At the r2SCAN+D3(BJ) level, CsCO3 (No. 167) shows a formation enthalpy of -1.4 eV atom⁻¹. According to EAM (force field), Au3Ag2 (P4/m) has a polycrystalline shear modulus in the Voigt-Reuss-Hill approximation of 33.34 GPa, a Hill Young's modulus EH of 92.83 GPa, a C11 of 184.3 GPa, a C12 of 123.7 GPa, a C13 of 129.3 GPa and a C33 of 161.3 GPa. According to r2SCAN, a neutral Cu vacancy in TaIr2Cu (P4/mmm) (32-atom cell) has a mean outward NN displacement Δr around the defect of -0.025 angstrom and a greatest distance moved by any host atom of 0.069 angstrom. At the LDA level, a (11-20)-oriented CdZn2Se3 surface (No. 156) (t_film = 8.2 Å) shows a conduction band minimum below the vacuum level of 4.4 eV. According to optPBE-vdW, neutral Li in an interstitial position (Li_i) in TaNbW2S8 (No. 156) (36-atom simulation cell, with respect to the elemental phases) (remark: doubtful: it includes the strain energy of another functional's geometry) has a formation enthalpy of -1.0 eV. According to r2SCAN, Fe substituting for Ga in TlSe-type InGaTe2 (I4/mcm) (1 in 8) has a calculated gap between the highest occupied and lowest unoccupied levels of 0.048 eV. At the HSE06 level, Pb substituting for Ti in LiNbO3-type ZnTiO3 (R3c) (1 in 8) shows a lattice parameter a of 5.122 angstrom, a cell length c of 13.85 angstrom, an average nearest-neighbor distance at the 3-coordinate dopant site of 2.082 angstrom and a lattice volume change on a per-atom basis of 2.543 %. According to PET-OMat-S (machine-learned potential), a neutral Rh-on-Nb antisite in NbRhPtPd (I-4m2) (32-atom cell, from the pure elements) has a formation enthalpy of 2.0 eV. According to HSE06, a (001)-oriented Ba2NbN3 surface (No. 15) (t_film = 19.7 Å) has a specific surface energy of 0.7 J/m². According to r2SCAN, a (100)-oriented VNiSi surface (No. 62) (t_film = 11.8 Å) (remark: doubtful: it includes the strain energy of another functional's geometry) has a specific surface energy of 3.2 J/m². At the PBEsol level, a (010)-oriented surface of ScNbO4 (scandium niobate) (No. 15) (t_film = 10.5 Å) (remark: doubtful: the cells may differ in a second way, such as a distortion that only some of them made, so their differences needn't come from the stated change) shows a specific surface energy of 1.0 J/m². According to r2SCAN, IrCo4Pt (P-3m1) has a D(E) averaged from about 0.2 eV below to about 0.2 eV above EF of 0.921 states/eV per atom, a spin polarization P close to the Fermi level of -64.89 %, a polycrystalline shear modulus in the Voigt-Reuss-Hill approximation of 115.4 GPa, a Hill Young's modulus EH of 298.2 GPa, a C11 of 447.9 GPa and a C12 of 160.3 GPa. At the r2SCAN level, a (100)-oriented Zn2TaN3 surface (No. 36) (t_film = 9.7 Å) shows a conduction band minimum below the vacuum level of 3.2 eV. According to MS0, Mg at the Li position (Mg_Li) in LiIrF6 (No. 148) (1 of 4 replaced) (remark: doubtful: the cells may differ in a second way, such as a distortion that only some of them made, so their differences needn't come from the stated change) has a D(E) averaged from about 0.4 eV below to about 0.4 eV above EF of 0.367 states/eV per atom. According to r2SCAN, Mo substituting for Ti in CaTi2O4 (Cmcm) (1 in 12) has a lattice parameter a of 3.072 angstrom, a lattice parameter b of 9.765 angstrom, a cell length c of 10.07 angstrom, an average nearest-neighbor distance at the 6-coordinate dopant site of 2.135 angstrom and a lattice volume change on a per-atom basis of 1.052 %. According to MS-B86bl, Sr2CuSi (No. 160) has a D(E) averaged from about 0.2 eV below to about 0.2 eV above EF of 0.670 states/eV per atom and a mean magnitude of the group velocity on the Fermi surface of 3.434 10⁵ m/s.